Calculated properties

harmonic transition-state theory on RPBE//rev-vdW-DF2 gives dissociation of adsorbed AlF2 into AlF* and F* on Al-terminated NiAl(100) a log10 of the forward rate constant in s⁻¹ at 200 °C of 9.2, a log10 of the forward rate constant in s⁻¹ at 300 °C of 9.9, a log10 of the forward rate constant in s⁻¹ at 400 °C of 10.3 and a log10 of the reverse rate coefficient in s⁻¹ per surface site at 300 °C, for unit coverages of the reacting species of 5.0. r2SCAN on HSE06 geometries gives the Pd_{Ga} defect in gallium nitride GaN (charge 0, spin 3/2, about C3v symmetry, nucleus: N with 4 Ga at 1.94 to 1.95 Å, 4.92 Å from the atom with the most spin, mean of 6 alike) a ¹⁴N nuclear quadrupole coupling constant of -0.09 MHz and a net spin within the atom's Voronoi cell of 0.019 electrons. r2SCAN ΔSCF on r2SCAN+rVV10 geometries gives an S atom (in SH; bonded to H, and to In of the surface) of the adsorbed product of the step H2S → SH* + H* (H2S dissociates at a bond to H) on bare InAs(110) (coverage 0.64 per nm²) (remark: not checked against measurements; the product may have lower forms) a XPS chemical shift of S 2p3/2 vs. S bonded to 2 H in H2S(g) of -4.19 eV, a ΔBE_initial(S 2p3/2) vs. S bonded to 2 H in H2S(g) of -0.98 eV and an electronic relaxation part of the sulfur 2p3/2 XPS shift, referenced to S attached to 2 H in H2S vapour of -3.21 eV. LAK with a full core hole on r2SCAN geometries gives an O atom (neighbours Zn at 1.98 Å (which has 4 O), In at 2.11 Å (6 O), In at 2.12 Å (5 O), Zn at 2.21 Å (5 O)) in amorphous In-Ga-Zn oxide (In:Ga:Zn = 3:2:1) (defect-free, quenched sample 6, 1 eV broadening, energy scale calibrated to ZnO's measured peak) (remark: not checked against measurements; a learned potential made the glass) a X-ray absorption cross-section σ at O K-edge peak 1 of 4 of 0.81 Mb, a cross section at the 2nd of 4 maxima in the O K-edge NEXAFS of 0.82 Mb, an O K-edge XAS peak height (absolute cross section, 3rd of 4 peaks) of 0.52 Mb and an O K-edge absorption cross section at the 4th of 4 peaks of 0.50 Mb. PBE0-D3(BJ)//ωB97X-D3(BJ) predicts that gaseous Co(C2Me2)(CO)2(NO) (name: (2-butyne)dicarbonyl(nitrosyl)cobalt) (remark: not checked against measurements; the double hybrid and the other functionals disagree) has a vertical electron affinity of 0.27 eV and an anion vertical electron detachment energy (VEDE) of 1.52 eV. r2SCAN ΔSCF on r2SCAN+rVV10 geometries gives a surface Si atom (bonded to 3 N, and to F of the adsorbate; 0.2 Å below the adsorbate-free surface's top heavy atom; Si-N 1.68 to 1.75 Å, Si-adsorbate F 1.57 Å; one of 3 alike) beside reacted SF6 (split into F2S (on N) and 4 × F (on Si)) on pristine (0001) facet of β-phase Si3N4 (coverage 0.67 per nm²) (remark: its lab check passed, but had no case like this; the surface is metastable, as it has a lower form; other products may be lower) a binding energy E_b of the silicon 2p3/2 level with respect to the vacuum level of the surface without adsorbates (calibrated to one measured line) of 107.36 eV, a Si 2p3/2 core-level shift with respect to the substrate line of 0.55 eV, an initial-state part of BE(Si 2p3/2) − BE(substrate Si 2p3/2) of 0.16 eV and a screening component of the substrate-referenced silicon 2p3/2 binding-energy shift of 0.39 eV. r2SCAN+rVV10 gives the ligand transfer O* + SOBr2 → O-SOBr* + Br*, which hands Br to a top Si atom (originally bonded to 4 O) on amorphous SiO2 containing 1.4 free OH per nm² (1.45 nm² cell) (remark: one patch of a glass that a learned potential made; the site is in a strained three-membered ring; the surface is metastable, as it has a lower form) a length of the newly formed Br-Si bond in the product of 2.24 angstrom and a length of the newly formed S-O bond in the product of 1.63 angstrom. ωB97M-V//r2SCAN+rVV10 predicts that SiMe4 adsorbed on 4H-SiC(0001), with one H on each top Si atom (coverage 1.02 per nm², intact) (remark: not checked against measurements) has an energy of adsorption, negative when adsorption is favorable of -0.34 eV. optB88-vdW predicts that SnS2 in P-3m1 (1T polytype, in tension along [2-1-10], other stresses relaxed) (remark: past the first instability in r2SCAN+rVV10) has a σ_true at 32.5% tensile strain of 10.1 GPa and a σ_true at 35% tensile strain of 9.97 GPa. rev-vdW-DF2 gives H in-diffusion at Si/Ti-terminated Ti5Si3(0001) (2.1 H atoms/nm², from its most stable site on the surface to that up to 2.15 Å deep) (remark: not checked against measurements) an overall activation barrier E_a (not ZPE-corrected) of 0.80 eV, a ΔE_ZPE (transition state minus initial state) of -0.06 eV and a pre-exponential factor k_0 of the rate coefficient at 300 °C of 1.1e+13 s⁻¹. optB86b-vdW on r2SCAN geometries gives the Hf_{Si} defect in ruthenium silicide RuSi in Pm-3m (rich limits set by the pure elements or spontaneous vacancies, ignoring other compounds) (remark: not checked against measurements) a solution energy of Hf under Ru-rich conditions, relative to bulk Hf of -0.75 eV and a solution energy of Hf under Si-rich conditions, relative to bulk Hf of -0.15 eV. r²SCAN predicts that F on O's site in amorphous In-Ga-Zn oxide (In:Ga:Zn = 1:3:2) (at an O site originally bonded to Ga at 1.85 Å, In at 2.06 Å, In at 2.12 Å, Zn at 2.47 Å, Fermi level at the conduction band minimum, against ½F2 and ½O2) (remark: a learned potential made the glass; not checked against measurements; one site in one model; it settled at another place or with other bonds) has a defect formation energy, q = +1 of -1.19 eV. r²SCAN predicts that OsAl intermetallic in Pm-3m (remark: not checked against measurements) has a bulk Sharvin conductance per unit area in the [111] direction at room temperature of 1.38 ×10¹⁵ S/m². r2SCAN+rVV10 predicts that one N2 molecule in amorphous GeSe2 (at one cell's bottleneck, centred 2.4 Å from the nearest atom of the undisturbed glass, closest contact N to Se 2.90 Å) (remark: not checked against measurements; a learned potential made the glass; counted from a lower form of the glass; the top is approximate, as no saddle converged) has a percolation barrier for diffusion through the glass, measured from the deepest site of 1.07 eV. r2SCAN+rVV10 on r2SCAN geometries predicts that iridium interstitial in amorphous Zn2SiO4 (Fermi level at mid-gap) (remark: not checked against measurements; a learned potential made the glass) has an energetically favored charge state of 2 e. r2SCAN on HSE06 geometries predicts that the Pt_{Sn} defect in tetragonal rutile SnO2 (charge +1, spin 1/2, about D2h symmetry, nucleus: Sn with 6 O at 2.06 to 2.07 Å, 4.77 Å from the atom with the most spin, mean of 4 alike) has a net spin within the atom's Voronoi cell of 0.000 electrons.